orthorhombic IrSi (Pnma), copper impurity atoms dissolved, element-rich limits at μ$_{i}$ = μ$_{i}$(pure element) or where a vacancy formation energy reaches zero, other compounds neglected
functional: optB86b-vdW on r²SCAN geometries
remark: the same calculation in r2SCAN missed its lab check; this route is in doubt
activation energy for Ir-vacancy-mediated diffusion at equilibrium under Ir-rich conditions, referenced to the most stable site: 4.47 eV
Si-rich equilibrium activation enthalpy of diffusion via V_Ir, with its most stable site as the zero of energy: 3.18 eV

tetragonal IrO$_{2}$ (P4$_{2}$/mnm), zinc impurity atoms dissolved, element-rich limits at μ$_{i}$ = μ$_{i}$(pure element) or where a vacancy formation energy reaches zero, other compounds neglected
functional: r2SCAN
remark: this method missed its lab check; this route is in doubt
activation energy for Ir-vacancy-mediated diffusion at equilibrium under Ir-rich conditions, referenced to the most stable site: 8.09 eV
O-rich equilibrium activation enthalpy of diffusion via V_Ir, with its most stable site as the zero of energy: 5.23 eV